DFT results

## O vacancy close to the o-HfO₂(100)/a-SiO₂ heterointerface, in orthorhombic HfO₂, 0.3 Å from interface 2, at a mixed 2Hf/1Si coordinated site
HSE06 hybrid DFT results
remark: one site in one model
total spin magnetic moment (q = -2): 0.00 μ_B
shortest interatomic distance across the vacant site, Si-Hf, for charge state q = -2: 2.67 angstrom

## V_Si near the interface of SiO₂ on the 4H polytype of SiC, (1-100) face, 4H-SiC, 0.2 Å in from interface 2, bonding 3 C + 1 O
HSE06 hybrid DFT results
remark: one site in one model; a broken-symmetry spin state
total spin magnetic moment (q = -1): 1 μ_B
shortest interatomic distance across the vacant site, O-C, for charge state q = -1: 3.18 angstrom
maximum Hirshfeld spin moment on a single atom (C), charge state -1: 0.61 μ_B

## C on As's site with added H near the interface of Al2O3 on As-terminated In0.5Ga0.5As(001), 3.8 Å into the In₀.₅Ga₀.₅As from its upper (001) interface with Al₂O₃, arsenic-terminated (interface 1)
HSE06 hybrid DFT results
remark: one site in one model
total spin magnetic moment (q = -1): 1 μ_B
maximum Hirshfeld spin moment on a single atom (In), charge state -1: 0.34 μ_B

## C on O's site with added H near the interface of amorphous SiO2 on amorphous InGaZnO4, 2.2 Å into the amorphous InGaZnO4 from interface 2
HSE06 hybrid DFT results
remark: one site in one model; the passivant doesn't stay bonded at the defect
total spin magnetic moment (q = +7): 0.00 μ_B

## an O vacancy with added H and OH near the interface of GeO2 on Ge(001), 0.4 Å into the amorphous GeO2 from interface 1
HSE06 hybrid DFT results
remark: one site in one model
total spin magnetic moment (q = +2): 0.00 μ_B

## regular Si atom (as a self-trapping site) near the interface of HfO2/SiO2 on Si(110), interface 1: SiO₂/top Si(110) face, depth into amorphous SiO₂: 2.4 Å, site coordination: 4 O
HSE06 hybrid DFT results
remark: one site in one model
total spin magnetic moment (q = 0): 0.00 μ_B

## interstitial H near the Si(111)/Si₃N₄ interface, on the a-Si₃N₄ side, 5.4 Å from interface 1, bonds: 1 N at charge +1, 1 Si at charge -1
HSE06 hybrid DFT results
remark: one site in one model; its depth differs with its charge
total spin magnetic moment (q = -1): 0.00 μ_B
H–Si bond length, the shortest bond of the H atom, in charge state -1: 1.574 angstrom
intrinsic atomic orbital charge, H atom, q = -1: -0.27 e